## O-precovered Ru(0001) (0.25 ML, hcp sites, 2×2), surface Ru atom (bonded to O and 9 Ru, and to Ru of the adsorbate; 1.1 Å below the adsorbate-free surface's top heavy atom; one of 3 alike) beside the adsorbed product of the step Ru(EtCp)2 → Ru(EtCp)* + EtCp*, surface coverage 0.99 nm⁻²
r2SCAN ΔSCF on r2SCAN+rVV10 geometries results
remark: its lab check passed, but had no case like this; the product may have lower forms
core-level Ru 3d5/2 binding energy (from the Fermi level, calibrated to one measured line): 280.17 eV
core-level Ru 3d5/2 binding-energy shift (relative to the substrate's own line): 0.17 eV
initial-state part of the Ru 3d5/2 shift (relative to the substrate's own line): 0.20 eV
final-state (screening) part of the Ru 3d5/2 shift (relative to the substrate's own line): -0.03 eV